formula  symmetry  system  method  remark  theoretical direct band gap [eV]  experimental value
orthorhombic Na₂PtS₂  Immm, No. 71  (010) surface, 6.6 Å film  DFT-LDA  -  1.681  -
KSnFBr2  P21/m  sheet, 2 layers  DFT-LDA  -  2.906  -
rhombohedral CsLuTe₂  R-3m, No. 166  (11-20) surface, 8.8 Å film  r²SCAN+SOC  -  2.056  -
InGa3Al2As6  C2  (100) surface, 6.1 Å film  HSE06 hybrid DFT  -  0.922  -
tetragonal Sr₄PbSe₅  I4/m, No. 87  (100) surface, 9.8 Å film  r2SCAN meta-GGA  -  2.407  -
orthorhombic CaZnO₂  Pnma, No. 62  (001) surface, 16.0 Å film  HISS  -  4.050  -
Tl2HgGeTe4  I-42m  (100) surface, 8.3 Å film  HISS  -  1.779  -
rhombohedral ZnTe  R-3m, No. 166  -  r²SCAN+D3(BJ)  -  1.262  ZnTe (sphalerite, F-43m): band gap = 2.25 eV (at Γ)
tetragonal Rb₃O₄F  I4/mmm, No. 139  (110) surface, 11.4 Å film  HSE06 hybrid DFT  doubtful  0.252  -
rhombohedral YHBrI  R3m, No. 160  sheet, 1 layer  r²SCAN+D3(BJ)  -  3.932  -
monoclinic ScO₂  C2/m, No. 12  (010) surface, 5.0 Å film  r2SCAN meta-GGA  -  2.855  -
scheelite LuNbO4  I41/a  (001) surface, 5.4 Å film  HISS  -  6.753  -